Computed values

A surface Hf atom (bonded to 6 O, and to C of the adsorbate; 0.7 Å below the adsorbate-free surface's top heavy atom) beside the adsorbed product of the step GaEt3 → GaEt2* + Et* on bare monoclinic HfO2(-111) (coverage 0.76 per nm²) was studied in r²SCAN+rVV10 (remark: the product may have lower forms), where its distance from Hf to its nearest bonded O neighbour equals 2.11 Å, its distance from Hf to its farthest bonded O neighbor equals 2.32 Å and its r(Hf_surf–C_ads) equals 2.26 Å.